Formula	System	Functional	Remark	Quadrupole coupling C_Q of ¹⁷O [MHz]
amorphous mixed oxide of indium, gallium and zinc in the atomic proportions 1:3:6	O atom (bonded to 1 Ga and 3 Zn; 3.83 Å from the defect) at interstitial H (charge +1; as a hydroxyl; nearest metals Zn at 2.3 Å, Zn at 2.4 Å, Zn at 2.5 Å, Ga at 2.8 Å and Zn at 2.8 Å)	HSE06 on r2SCAN geometries	such values missed their lab check; a learned potential made the glass	-3.04